Computed values

the reaction P2* → 2 P* on Mo(110)
functional: RPBE//rev-vdW-DF2
remark: not checked against measurements
reaction energy relative to isolated adsorbed species, without coadsorbate interactions: -1.40 eV